Mo(110)-(2×1)-O (θ = 1/2, 3-fold hollow sites), surface Mo atom (bonded to O and 10 Mo, and to O of the adsorbate; 1.0 Å below the adsorbate-free surface's top heavy atom) beside reacted Hf(MeCp)2Me(OMe) (split into C13H17HfO (on Mo and O) and CH3 (on Mo)), coverage 0.55 × 10¹⁴ cm⁻² by RPBE ΔSCF on r2SCAN+rVV10 geometries (remark: its lab check passed, but had no case like this; other products may be lower) -> Mo 3d5/2 BE (vs. E$_{F}$, one-point calibration to experiment) 228.07 eV, Mo 3d5/2 binding energy shift relative to the substrate peak 0.17 eV
hydroxylated (111) surface of bixbyite-type Y$_{2}$O$_{3}$ with a bridging OH coverage of 3.1 nm⁻², Mo atom (in ClMoO2; bonded to 2 O and Cl, and to 2 O of the surface) of reacted MoO2Cl2 (split into ClMoO2 (on O and Y) and Cl (on Y)), coverage 0.52 × 10¹⁴ cm⁻² by PBEsol ΔSCF on r2SCAN+rVV10 geometries (remark: its lab check passed, but had no case like this; its calibration, in a metal, may not carry over; other products may be lower; less sure, as electrons probably drifted into a level that the hole pulls down; functionals disagree widely; less sure for a transition metal in a compound) -> BE(Mo 3d5/2) relative to E$_{vac}$ of the surface prior to adsorption (single-line experimental calibration) 235.57 eV